DFT results

At the Boltzmann equation in r2SCAN+U level, Sr2MnHfO6 (I4/m) shows a coherence fraction κC/κL at 300 K (r2SCAN+U, BTE) of 12.11 % and an average phonon linewidth-to-frequency ratio at 300 K from the Boltzmann transport equation with r2SCAN+U of 2.72 %.

At the Boltzmann equation in r2SCAN+U+rVV10 level, VMoO5 (P4/n) shows a coherence fraction κC/κL at 300 K (r2SCAN+U, BTE) of 6.00 % and an average phonon linewidth-to-frequency ratio at 300 K from the Boltzmann transport equation with r2SCAN+U of 1.80 %.

According to Boltzmann equation in r2SCAN+U, NiTi2O2(PO4)2 (P2_1/c, monoclinic) has a coherence fraction κC/κL at 300 K (r2SCAN+U, BTE) of 9.38 % and an average phonon linewidth-to-frequency ratio at 300 K from the Boltzmann transport equation with r2SCAN+U of 1.55 %.

At the Boltzmann equation in r2SCAN+U level, BaNi2(AsO4)2 (R-3, rhombohedral) shows a coherence fraction κC/κL at 300 K (r2SCAN+U, BTE) of 8.00 % and an average phonon linewidth-to-frequency ratio at 300 K from the Boltzmann transport equation with r2SCAN+U of 2.10 %.

At the Boltzmann equation in r2SCAN+U level, ilmenite-type MnTiO3 shows a coherence fraction κC/κL at 300 K (r2SCAN+U, BTE) of 6.02 % and an average phonon linewidth-to-frequency ratio at 300 K from the Boltzmann transport equation with r2SCAN+U of 2.49 %.

According to Boltzmann equation in r2SCAN+U, LiNiTiO4 (C2/c, monoclinic) has a coherence fraction κC/κL at 300 K (r2SCAN+U, BTE) of 7.16 % and a r2SCAN+U average phonon linewidth-to-frequency ratio at 300 K of 2.8 %.

At the Boltzmann equation in r2SCAN+U level, scheelite-type BaWO4 (I41/a) shows a coherence fraction κC/κL at 300 K (r2SCAN+U, BTE) of 8.47 %, a ratio of maximum to minimum directional lattice thermal conductivity at 300 K from the Boltzmann transport equation with r2SCAN+U of 1.18, a minimum over directions of the lattice thermal conductivity κl at 300 K from Boltzmann transport using r2SCAN with a Hubbard U correction of 2.26 W/(m K), an average phonon linewidth-to-frequency ratio at 300 K from the Boltzmann transport equation with r2SCAN+U of 2.42 % and a directionally averaged κL at 300 K (BTE, r2SCAN+U) of 2.53 W/(m K). Measurements on BaWO4 (I41/a) find a thermal conductivity of 3 W/(m K) (tetragonal).

At the Boltzmann equation in r2SCAN+U level, Ba3FeTa2O9 (P-3m1, trigonal) shows a coherence fraction κC/κL at 300 K (r2SCAN+U, BTE) of 7.51 %.

At the Boltzmann equation in r2SCAN+U level, Cr2SiO4 (Fddd, orthorhombic) shows a coherence fraction κC/κL at 300 K (r2SCAN+U, BTE) of 3.44 % and an average phonon linewidth-to-frequency ratio at 300 K from the Boltzmann transport equation with r2SCAN+U of 1.37 %.

According to Boltzmann equation in r2SCAN+U, MgCoTi(AsO4)3 (R3c, rhombohedral) has a coherence fraction κC/κL at 300 K (r2SCAN+U, BTE) of 34.27 % and an average phonon linewidth-to-frequency ratio at 300 K from the Boltzmann transport equation with r2SCAN+U of 3.95 %.

According to Boltzmann equation in r2SCAN+U, CuFeGaO4 (Imma, orthorhombic) has a coherence fraction κC/κL at 300 K (r2SCAN+U, BTE) of 10.35 % and a r2SCAN+U average phonon linewidth-to-frequency ratio at 300 K of 2.9 %.

According to Boltzmann equation in r2SCAN+U, MgV4O10 (P-1) has a coherence fraction κC/κL at 300 K (r2SCAN+U, BTE) of 5.00 % and a r2SCAN+U average phonon linewidth-to-frequency ratio at 300 K of 1.8 %.

At the Boltzmann equation in r2SCAN+U level, NiGeO2 (P1, triclinic) shows a coherence fraction κC/κL at 300 K (r2SCAN+U, BTE) of 12.90 % and an average phonon linewidth-to-frequency ratio at 300 K from the Boltzmann transport equation with r2SCAN+U of 5.01 %.

At the Boltzmann equation in r2SCAN+U level, Sr2Ni(SeO3)3 (P-1, triclinic) shows a coherence fraction κC/κL at 300 K (r2SCAN+U, BTE) of 29.45 % and a r2SCAN+U average phonon linewidth-to-frequency ratio at 300 K of 4.1 %.

According to Boltzmann equation in r2SCAN+U, AlMoO4 (Cmmm, orthorhombic) has a coherence fraction κC/κL at 300 K (r2SCAN+U, BTE) of 1.92 % and an average phonon linewidth-to-frequency ratio at 300 K from the Boltzmann transport equation with r2SCAN+U of 1.57 %.

According to Boltzmann equation in r2SCAN+U, BiCo2BP2O10 (P2_1/m, monoclinic) has a coherence fraction κC/κL at 300 K (r2SCAN+U, BTE) of 10.64 % and an average phonon linewidth-to-frequency ratio at 300 K from the Boltzmann transport equation with r2SCAN+U of 2.00 %.

At the Boltzmann equation in r2SCAN+U level, mcbirneyite (Cu3V2O8) shows a coherence fraction κC/κL at 300 K (r2SCAN+U, BTE) of 16.00 % and an average phonon linewidth-to-frequency ratio at 300 K from the Boltzmann transport equation with r2SCAN+U of 4.10 %.

According to Boltzmann equation in r2SCAN+U, Cr6O11 (P-1) has a coherence fraction κC/κL at 300 K (r2SCAN+U, BTE) of 3.00 % and an average phonon linewidth-to-frequency ratio at 300 K from the Boltzmann transport equation with r2SCAN+U of 0.70 %.

At the Boltzmann equation in r2SCAN+U level, NiSO4 (Cmcm) shows a coherence fraction κC/κL at 300 K (r2SCAN+U, BTE) of 2.09 % and an average phonon linewidth-to-frequency ratio at 300 K from the Boltzmann transport equation with r2SCAN+U of 1.22 %.

At the Boltzmann equation in r2SCAN+U level, Cu3MgV4O14 (P1, triclinic) shows a coherence fraction κC/κL at 300 K (r2SCAN+U, BTE) of 41.66 % and an average phonon linewidth-to-frequency ratio at 300 K from the Boltzmann transport equation with r2SCAN+U of 4.97 %.

According to Boltzmann equation in r2SCAN+U, Ca2CuO3 (Immm, orthorhombic) has a coherence fraction κC/κL at 300 K (r2SCAN+U, BTE) of 3.74 % and a r2SCAN+U average phonon linewidth-to-frequency ratio at 300 K of 2.1 %.

According to Boltzmann equation in r2SCAN+U, spinel ZnFe2O4 (Fd-3m, cubic) has a coherence fraction κC/κL at 300 K (r2SCAN+U, BTE) of 2.97 % and an average phonon linewidth-to-frequency ratio at 300 K from the Boltzmann transport equation with r2SCAN+U of 1.86 %.

According to Boltzmann equation in r2SCAN+U+rVV10, TiCl2F (Immm, orthorhombic) has a coherence fraction κC/κL at 300 K (r2SCAN+U, BTE) of 1.84 % and an average phonon linewidth-to-frequency ratio at 300 K from the Boltzmann transport equation with r2SCAN+U of 2.24 %.

According to Boltzmann equation in r2SCAN+U, Li4Co3Ti3Nb2O16 (Cm) has a coherence fraction κC/κL at 300 K (r2SCAN+U, BTE) of 23.00 % and an average phonon linewidth-to-frequency ratio at 300 K from the Boltzmann transport equation with r2SCAN+U of 3.90 %.